Simulation summary

Formula; Case; Theory; Remark; log10 of the ratio of the uptake rate on Mo(110) to that on Si3N4 at 250 °C; log10 of the ratio of the uptake rate on Mo(110) to that on Si3N4 at 400 °C; log10 of the ratio of the uptake rate on Mo(110) to that on Si3N4 at 550 °C
bare Mo(110) versus amorphous Si3N4 with 4.3 NH2 and 4.3 NH per nm²; "initial uptake of MoCl5 after the inhibitor bis(dimethylamino)dimethylsilane (100 Pa; a full layer wherever it stays), precursor at 10 Pa"; transition-state theory on r2SCAN+rVV10 (no better than guessing on published processes); "this method missed its lab check on sticking probabilities; first steps on ideal surfaces, not a film's selectivity; one patch of a glass that a learned potential made; the slab has a lower form; this approach missed its lab check on selectivity; uptake on Mo(110) is rough; uptake on Si3N4 may be too high"; 0.0; 0.1; 0.5